DFT results

| crystal | space group | case | functional | remark | result |
|---|---|---|---|---|---|
| La2Ir4AlSn3 | P-4m2 | neutral Sn vacancy (5-fold site), 30-atom cell, from the pure elements | HSE06 | doubtful: it includes the strain energy of another functional's geometry | ΔEf 3.6 eV |
| TiAu3Zn2 | #123 | magnesium-for-zinc substitution, 1-in-8 replacement | HSE06 | - | N(E) within ~0.4 eV of EF 0.329 states/eV per atom; spin polarisation near the Fermi level 8.12 %; largest single-site spin moment (m_max) 0.975 Bohr magnetons |